Computed values

According to r2SCAN, CsRh2O4 [No. 59] has a mean Bader charge (Cs) of 0.88 e, a mean Bader charge (Rh) of 1.46 e and a mean Bader charge (O) of -0.95 e. At the r²SCAN+U level, UMoO5 [Pcca] shows a mean Bader charge (U) of 2.93 e, a mean Bader charge (Mo) of 2.64 e and a mean Bader charge (O) of -1.11 e. According to r2SCAN, NiRhS4 [P21/c] has a mean Bader charge (Ni) of 0.71 e, a mean Bader charge (Rh) of 0.51 e and a mean Bader charge (S) of -0.31 e. According to r2SCAN, K2MnRh2S6 [No. 12] has a mean Bader charge (K) of 0.82 e, a mean Bader charge (Mn) of 1.36 e, a mean Bader charge (Rh) of 0.63 e and a mean Bader charge (S) of -0.71 e. At the r2SCAN level, MgGaAl2 [No. 123] shows a mean Bader charge (Mg) of 1.57 e, a mean Bader charge (Ga) of -1.17 e and a mean Bader charge (Al) of -0.20 e. At the r2SCAN level, La2ScCu [No. 99] shows a mean Bader charge (La) of 0.28 e, a mean Bader charge (Sc) of 1.05 e and a mean Bader charge (Cu) of -1.62 e. According to r2SCAN, Pb3AlF9·H2O [No. 2] has a mean Bader charge (Pb) of 1.63 e, a mean Bader charge (Al) of 2.64 e, a mean Bader charge (O) of -1.25 e, a mean Bader charge (H) of 0.64 e and a mean Bader charge (F) of -0.84 e. At the r²SCAN+rVV10 level, Cs2MgPu2Se6 [C2/m] shows a mean Bader charge (Cs) of 0.80 e, a mean Bader charge (Mg) of 1.69 e, a mean Bader charge (Pu) of 1.84 e and a mean Bader charge (Se) of -1.16 e. At the r²SCAN+rVV10 level, niobium oxide trichloride [No. 113] shows a mean Bader charge (Nb) of 2.60 e, a mean Bader charge (O) of -1.06 e and a mean Bader charge (Cl) of -0.51 e. According to r2SCAN, Pd14PtBi [Amm2] has a mean Bader charge (Pd) of -0.03 e, a mean Bader charge (Pt) of -0.37 e and a mean Bader charge (Bi) of 0.84 e. According to r²SCAN+rVV10, C34H32N2O4 [No. 2] has a mean Bader charge (C) of 0.10 e, a mean Bader charge (H) of 0.13 e, a mean Bader charge (O) of -1.29 e and a mean Bader charge (N) of -1.19 e. According to r²SCAN+U, KYCu2O4 [P4/mmm] has a mean Bader charge (K) of 0.82 e, a mean Bader charge (Y) of 2.24 e, a mean Bader charge (Cu) of 1.03 e and a mean Bader charge (O) of -1.28 e. At the r²SCAN+U level, SrVO3 [I4/mcm] shows a mean Bader charge (Sr) of 1.63 e, a mean Bader charge (V) of 2.21 e and a mean Bader charge (O) of -1.28 e. According to r2SCAN, Zr4InSiC2 [No. 187] has a mean Bader charge (Zr) of 1.64 e, a mean Bader charge (In) of -0.96 e, a mean Bader charge (Si) of -1.21 e and a mean Bader charge (C) of -2.19 e. At the r²SCAN+U+rVV10 level, K3Ti2Cl9 [No. 36] shows a mean Bader charge (K) of 0.89 e, a mean Bader charge (Ti) of 1.89 e and a mean Bader charge (Cl) of -0.72 e. At the r²SCAN+U level, Cr3Ti4(PO4)6 [No. 2] shows a mean Bader charge (Cr) of 1.55 e, a mean Bader charge (Ti) of 2.14 e, a mean Bader charge (P) of 3.89 e and a mean Bader charge (O) of -1.52 e.